Computed values

[HSE06] Bi3SBr3 [C2/m]: theoretical band gap = 0.6 eV